Calculated properties

According to mBJ, Ag5Se2Cl in No. 12 has a theoretical band-gap energy of 1.58 eV.
According to PET-OMat-S (machine-learned potential), Zr2CdC in No. 194 has a K0 of 98 GPa.
At the PET-OMat-S (machine-learned potential) level, VCr2 in No. 11 shows a volume per atom of 12.1 Å3/atom.
At the N12 level, W2Mo4AlGa in P-1 (P-1 order) (remark: doubtful: it includes the strain energy of another functional's geometry) shows a total-energy difference E − E(ordered Pmmm) of -0.511 meV atom⁻¹.
At the HSEsol level, Nb2Ge in No. 140 shows a theoretical band-gap energy of 0.00 eV. In experiments on Nb2Ge (phase not stated), the band gap is 0 eV (a metal, no gap).
According to DFT-PBEsol, YMnIn in No. 12 has a θD from elastic constants of 284.1 K.
According to B3LYP, BiScO3 in R3m has a theoretical smallest direct gap of 3.122 eV.
According to DFT (r2SCAN), FeCo7 in No. 187 (remark: doubtful: the result may have an error that comes from the set-up or the analysis) has a lowest ω_opt(Γ) (< 0 if imaginary) of -180.0 cm-1.